Computed values

cubic HgCa3Ba8Se4O24 [Pm-3m, no. 221] | r²SCAN | calculated band gap E_g 1.68 eV
M-type TaErO4 | HSE06 (remark: 4f levels left out) | calculated band gap E_g 5.75 eV
KBa2Ge3SbSe [C2/m] | HSE06 | calculated band gap E_g 1.18 eV
orthorhombic SnHg4Se6 [C222, no. 21] | HSE06 | calculated band gap E_g 0.70 eV
rhombohedral W4HgS8 [R-3m, no. 166] | r²SCAN | calculated band gap E_g 0.10 eV
tetragonal BiMg2I [I-42d, no. 122] | HSE06 | calculated band gap E_g 1.55 eV
triclinic InPSe2S2 [P1, no. 1] | HSE06+D3 | calculated band gap E_g 2.83 eV
orthorhombic RhGeP [Pmn2_1, no. 31] | r²SCAN | calculated band gap E_g 0.00 eV
CsGaS2-mC16 [C2/c] | evGW0 | calculated band gap E_g 5.38 eV
ScGa2RhO6 [P21/m] | HSE06 | calculated band gap E_g 3.40 eV
ζ-V2O5 [C2/m, no. 12] | r2SCANh | calculated band gap E_g 2.61 eV [experiment: V2O5 (orthorhombic, Pmmn): optical gap 2.2 eV (single crystal, optical absorption edge)]
monoclinic Bi2Sr9Te6 [P2_1/c, no. 14] | HSE06 | calculated band gap E_g 1.54 eV